Calculated properties

oxygen vacancy in amorphous In–Ga–O (In:Ga = 1:1), 180-atom sample no. 1 by HSE06 (relaxed in HSE06) + transition-state theory with r2SCAN prefactors (remark: a learned potential made the glass; not checked against measurements) → lg(D0 / cm² s⁻¹), charge state +2, Arrhenius fit over 100–400 °C -1.6
H interstitial defect in amorphous InGaZnO4, 168-atom sample no. 5 by HSE06 (relaxed in HSE06) + transition-state theory with r2SCAN prefactors (remark: a learned potential made the glass; the activation energy is too high, to judge by measurements) → lg(D0 / cm² s⁻¹), charge state +1, Arrhenius fit over 100–400 °C -1.8
an O vacancy in amorphous In-Ga oxide (In:Ga = 1:5), 180-atom sample no. 3 by HSE06 + transition-state theory with r2SCAN prefactors (remark: a learned potential made the glass; not checked against measurements; corrected for the glass's own relaxation) → lg(D0 / cm² s⁻¹), charge state +2, Arrhenius fit over 100–400 °C -1.4
interstitial H in amorphous In-Ga-Zn oxide (In:Ga:Zn = 5:1:6), 162-atom sample no. 3 by HSE06 (relaxed in HSE06) + transition-state theory with r2SCAN prefactors (remark: a learned potential made the glass; the activation energy is too high, to judge by measurements) → lg(D0 / cm² s⁻¹), charge state +1, Arrhenius fit over 100–400 °C -1.0
oxygen vacancy in amorphous In–Ga–Zn–O (In:Ga:Zn = 4:2:3), 168-atom sample no. 1 by HISS + transition-state theory with r2SCAN prefactors (remark: a learned potential made the glass; not checked against measurements) → lg(D0 / cm² s⁻¹), charge state +2, Arrhenius fit over 100–400 °C 0.0